First-principles data

When the reaction Ge-Se + HCl → Ge-Cl + H-Se of one molecule with one Ge-Se bond in amorphous GeSe (at one 2.4 Å bond picked as typical, with the attacked Ge bonded to 4 Se, and the leaving Se to 2 Ge at an angle of 98° to the bond) is calculated with transition-state theory on r²SCAN+rVV10 (remark: not checked against measurements; a learned potential made the glass; the highest of 2 saddles; rough, as the saddle's unstable mode wasn't resolved; a higher saddle may lie on the way; no tunnelling or back reaction), the log₁₀ A (pre-exponential factor A in s⁻¹, with zero-point correction, 900 °C) is 12.6.
When the reaction Si-C + CH3OH → Si-OCH3 + H-C of one molecule with one Si-C bond in SiOCN (amorphous, 11 at% H, model formula Si40O40N18C10H14) (at a single typical bond 1.88 Å long, where the attacked Si has 2 Si–O, 1 Si–N and 1 Si–C bonds and the leaving C has 2 C–H and 2 C–Si bonds, the reacting one at 106°, 106° and 129° to the others) is calculated with transition-state theory on r²SCAN+rVV10 (remark: not checked against measurements; the glass is a bond-switching model; no tunnelling or back reaction), the log₁₀ A (pre-exponential factor A in s⁻¹, with zero-point correction, 900 °C) is 13.4.
When the reaction Si-O + NH3 → Si-NH2 + H-O of one molecule with one Si-O bond in La2Si2O7 glass (at one 1.62 Å bond of the attacked SiO4 unit, selected for low transition-state energy, the leaving O bound to 1 Si and 2 La at 85° and 125° from the bond) is calculated with transition-state theory on r²SCAN+rVV10 (remark: not checked against measurements; a learned potential made the glass; other bonds change too; the highest of 3 saddles; includes the molecule's move from another atom, where it may react more easily; a higher saddle may lie on the way; no tunnelling or back reaction), the log₁₀ A (pre-exponential factor A in s⁻¹, with zero-point correction, 25 °C) is 13.6, the log₁₀ A (pre-exponential factor A in s⁻¹, with zero-point correction, 400 °C) is 13.1 and the log₁₀ A (pre-exponential factor A in s⁻¹, with zero-point correction, 900 °C) is 13.0.
When the reaction Se-Se + H2S → Se-SH + H-Se of one molecule with one Se-Se bond in GeSe2 glass (at one 2.36 Å bond picked as typical, with the attacked Se bonded to 1 Se and 1 Ge, and the leaving Se to 1 Ge and 1 Se at an angle of 98° to the bond) is calculated with transition-state theory on r²SCAN+rVV10 (remark: not checked against measurements; a learned potential made the glass; other bonds change too; the highest of 2 saddles; no tunnelling or back reaction), the log₁₀ A (pre-exponential factor A in s⁻¹, with zero-point correction, 900 °C) is 12.0.